Calculated properties

* the reaction Ti(cyclo[CCHCHCHCH])Cl3* → TiCl3* + cyclo[CCHCHCHCH]* on Si-terminated C54-TiSi2(111): harmonic transition-state theory on r²SCAN+rVV10//rev-vdW-DF2 (remark: the same calculation in rev-vdW-DF2 missed its lab check on barriers) log10(k$_{1}$/s⁻¹), forward step, T = 200 °C -0.3, log10(k$_{1}$/s⁻¹), forward step, T = 300 °C 2.0, log10(k$_{1}$/s⁻¹), forward step, T = 400 °C 3.7